We ran LDA on 1L-NbOCl2 in the NbOI2-type phase (paraelectric structure with the lattice parameters of the polar phase, at a biaxial strain of +2%) (remark: not checked against measurements) and found that its energy relative to the polar form is 63.64 meV per 8-atom cell. We ran r2SCAN on an NbOI2-type monolayer of NbOI2 (at +2% strain along the metal-oxygen chain axis with the other axis held, in a form with the cell's two metals shifted opposite ways, on the polar form's lattice) (remark: not checked against measurements) and found that its energy relative to the polar form is 12.62 meV per 8-atom cell. We ran r2SCAN+rVV10 on 1L-NbOBr2 in the NbOI2-type phase (in a form with the cell's two metals shifted opposite ways, on its own relaxed lattice) (remark: not checked against measurements) and found that its energy relative to the polar form is 3.78 meV per 8-atom cell.